formula; symmetry; theory; calculated band gap [eV]
Al6 Nb1 Ta2; C222; DFT (LDA); 0.0